DFT results

- orthorhombic Cs2ZnBr4 (Pnma): r²SCAN+rVV10 highest lattice vibrational frequency 237 cm^-1, highest LO phonon frequency at Γ 235 cm^-1, mean phonon frequency 87 cm^-1, equivalent Debye temperature for the first phonon frequency moment 167 K, widest phononic band gap 68 cm^-1, zero-point energy 16.2 meV/atom
- Cs2S (Pnma): r²SCAN and r²SCAN+rVV10 high-frequency dielectric constant 3.76, ionic permittivity 5.49, refractive index n 1.94, birefringence Δn 0.030, electronic zero-frequency reflectivity R(0) 0.102, electronic polarizability αe 13.4 Å³ per formula unit
- hexagonal Li8SiO6 (P63cm): r2SCAN (remark: signs depend on the cell's orientation) electro-optical coefficient r33 1.59 pm/V, electro-optical coefficient r13 -0.73 pm/V, electro-optical coefficient r51 -0.46 pm/V
- rhombohedral In2SeS (R3m): HSE06 with spin–orbit coupling S_undoped(300 K) with DOS scattering -367 μV K⁻¹, S_undoped(600 K) with DOS scattering -141 μV K⁻¹, S_undoped(900 K) with DOS scattering -58 μV K⁻¹
- CuMg2InS4 (I-42m): r2SCAN highest lattice vibrational frequency 405 cm^-1, highest LO phonon frequency at Γ 402 cm^-1, mean phonon frequency 220 cm^-1, equivalent Debye temperature for the first phonon frequency moment 421 K, widest phononic band gap 23 cm^-1, zero-point energy 40.9 meV/atom
- rhombohedral BiMgO3 (R3): r2SCAN elastic constant C15 -11.4 GPa
- rhombohedral MgPt(BO3)2 (R-3), mobile electrons: r²SCAN with spin–orbit coupling peak relaxation-time-normalized power factor at room temperature 26 ×10¹⁰ W/(m K² s), peak relaxation-time-normalized power factor at 600 K 27 ×10¹⁰ W/(m K² s), peak relaxation-time-normalized power factor at 900 K 24 ×10¹⁰ W/(m K² s)
- rhombohedral CaBi2TiO6 (R3): r2SCAN (remark: without LO-TO splitting) highest optical phonon frequency at Γ 667 cm^-1
- monoclinic Sr3Pd2O6 (C2/c): HSE06 high-frequency dielectric constant 4.71, refractive index n 2.17, birefringence Δn 0.355, electronic zero-frequency reflectivity R(0) 0.136, electronic polarizability αe 20.5 Å³ per formula unit
- trigonal La6MgSn2S14 (P3), p-type transport: HSE06 with spin–orbit coupling Seebeck coefficient (1e+18 cm⁻³ doping, 300 K) 469 μV K⁻¹, Seebeck coefficient (1e+19 cm⁻³ doping, 300 K) 275 μV K⁻¹, Seebeck coefficient (1e+20 cm⁻³ doping, 300 K) 113 μV K⁻¹, Seebeck coefficient (1e+21 cm⁻³ doping, 300 K) 42 μV K⁻¹
- tetragonal Zn2TeSe (P-4m2), p-type transport: HSE06 with spin–orbit coupling Seebeck coefficient (1e+18 cm⁻³ doping, 300 K) 380 μV K⁻¹, Seebeck coefficient (1e+19 cm⁻³ doping, 300 K) 206 μV K⁻¹, Seebeck coefficient (1e+20 cm⁻³ doping, 300 K) 103 μV K⁻¹, Seebeck coefficient (1e+21 cm⁻³ doping, 300 K) 33 μV K⁻¹
- rhombohedral Li2TaNbO6 (R3), Li 1s photoelectron line, reference: lithium, in space group 229: r2SCAN binding energy with respect to the top of the valence band 52.46 eV, core-electron binding energy shift (ΔCEBE) -2.24 eV, initial-state contribution to the core-level shift -4.51 eV, core-hole screening contribution to the binding energy shift 2.26 eV
- tetragonal HfSnO4 (I-4m2), at 600 K: r2SCAN median velocity of phonons carrying heat along the worst-conducting direction 2.0 km s⁻¹, median lifetime of phonons carrying heat along the worst-conducting direction 11 ps
- orthorhombic Sr4FePtO8 (Cmmm): r²SCAN+U u_rms(Sr) along a at 298 K 0.088 Å, rms displacement of Sr along the b axis at 298 K 0.068 Å, rms vibrational amplitude of strontium in the c direction at 298 K 0.088 Å, u_rms(Fe) along a at 298 K 0.059 Å, rms displacement of Fe along the b axis at 298 K 0.067 Å, rms vibrational amplitude of iron in the c direction at 298 K 0.059 Å
- monoclinic SnI2 (C2/m), p-type transport: HSE06 with spin–orbit coupling Seebeck coefficient (1e+18 cm⁻³ doping, 900 K) 677 μV K⁻¹, Seebeck coefficient (1e+19 cm⁻³ doping, 900 K) 479 μV K⁻¹, Seebeck coefficient (1e+20 cm⁻³ doping, 900 K) 284 μV K⁻¹, Seebeck coefficient (1e+21 cm⁻³ doping, 900 K) 103 μV K⁻¹
- hexagonal BaIn(BO3)F2 (P63/m), at 300 K: r2SCAN cubic anharmonic force as a percentage of the harmonic force at classical thermal displacements 17, percent 4-phonon contribution to τ⁻¹ of heat-carrying phonons 16, Wigner coherence term as a percentage of total κL 23
- rhombohedral B6P (R-3m): r2SCAN strongest infrared line wavenumber 993 cm^-1, IR intensity of the most intense mode 50.7 km/mol, total IR intensity 320 km/mol, largest ωLO among the polar modes 994 cm^-1
- tetragonal La4Si2O7Se3 (I41/amd): r2SCAN (remark: without LO-TO splitting) highest optical phonon frequency at Γ 992 cm^-1
- tetragonal MgAs4 (P41212), mobile electrons: HSE06 with spin–orbit coupling Seebeck coefficient (1e+18 cm⁻³ doping, 300 K) -580 μV K⁻¹, Seebeck coefficient (1e+19 cm⁻³ doping, 300 K) -382 μV K⁻¹, Seebeck coefficient (1e+20 cm⁻³ doping, 300 K) -188 μV K⁻¹, Seebeck coefficient (1e+21 cm⁻³ doping, 300 K) -51 μV K⁻¹
- tetragonal LaRu2Ge2 (I4/mmm): r2SCAN centroid of the La-projected phonon DOS 95 cm^-1, centroid of the Ru-projected phonon DOS 178 cm^-1, centroid of the Ge-projected phonon DOS 201 cm^-1
- orthorhombic BaZn2As2: r2SCAN nearest-neighbour bond length d(Zn–As) 2.50 Å, nearest-neighbour bond length d(Ba–As) 3.28 Å
- trigonal Ba3Fe2NbO9 (P-3m1): r²SCAN+U rms vibrational amplitude of barium in the c direction at 298 K 0.070 Å, rms thermal displacement of Ba atoms normal to the c axis at 298 K 0.070 Å, rms vibrational amplitude of iron in the c direction at 298 K 0.064 Å, rms thermal displacement of Fe atoms normal to the c axis at 298 K 0.064 Å, rms vibrational amplitude of niobium in the c direction at 298 K 0.054 Å, rms thermal displacement of Nb atoms normal to the c axis at 298 K 0.054 Å
- tetragonal Ta2Rh2GaSb (I-42d): HSE06 with spin–orbit coupling intrinsic a-axis thermopower at 600 K -546 μV K⁻¹, intrinsic a-axis thermopower at 900 K -487 μV K⁻¹, Seebeck coefficient Sc of the undoped material at 600 K -790 μV K⁻¹, Seebeck coefficient Sc of the undoped material at 900 K -563 μV K⁻¹
- BaSrMn2O6 (P63/mmc), at 600 K: r²SCAN+U a-axis phonon thermal conductivity κph 2.4 W m⁻¹ K⁻¹, κph ∥ b 2.4 W m⁻¹ K⁻¹, κL along c 2.8 W m⁻¹ K⁻¹